DFT results

| crystal | case | method | remark | result |
|---|---|---|---|---|
| polar o-HfO2 with 18.8% of the cations replaced by Sb and 4.69% of the O sites left vacant as compensation | cell and ions relaxed to zero stress, single Hf26Sb6O61 SQS cell, single-domain state, 1 along the long axis, 3 along P measured from the fluorite phase | PBEsol | not checked against measurements | piezoelectric charge constant d33 -2.3 pm/V; piezoelectric charge constant d31 -6.8 pm/V; piezoelectric charge constant d32 -3.6 pm/V; piezoelectric charge constant d15 -13.3 pm/V; piezoelectric charge constant d24 5.4 pm/V; clamped-film piezoelectric coefficient d33,f along c -4.95 pm/V |
| wurtzite Al0.75Sc0.25N alloyed with Ca and Hf at 8.33% and 8.33% of the cation sites, respectively | stress-free, Al28Sc12Hf4Ca4N48 SQS supercell, one configuration, monodomain | HSE06 | the same calculation in r2SCAN+rVV10 missed its lab check | piezoelectric charge constant d33 28.3 pm/V; piezoelectric charge constant d31 -10.4 pm/V; piezoelectric charge constant d15 -2.7 pm/V; clamped-film piezoelectric coefficient d33,f along c 14.04 pm/V |
| polar orthorhombic ZrO2 (space group Pca2_1) with 6.25% of the cations replaced by La and 3.12% by Mo | cell and ions relaxed to zero stress, single Zr29La2MoO64 SQS cell, single-domain state, 1 along the long axis, 3 along P measured from the fluorite phase | r²SCAN | not checked against measurements | piezoelectric charge constant d33 -2.1 pm/V; piezoelectric charge constant d31 -7.6 pm/V; piezoelectric charge constant d32 -3.1 pm/V; piezoelectric charge constant d15 -6.6 pm/V; piezoelectric charge constant d24 9.1 pm/V; clamped-film piezoelectric coefficient d33,f along c -4.89 pm/V |
| Ti,C-codoped wurtzite AlN with 2.08% of the cation sites occupied by Ti and 2.08% of the anion sites by C | stress-free, Al47TiCN47 SQS supercell, one configuration, monodomain | HSE06 | the same calculation in r2SCAN+rVV10 missed its lab check | piezoelectric charge constant d33 5.5 pm/V; piezoelectric charge constant d31 -2.2 pm/V; piezoelectric charge constant d15 -2.5 pm/V; clamped-film piezoelectric coefficient d33,f along c 4.20 pm/V |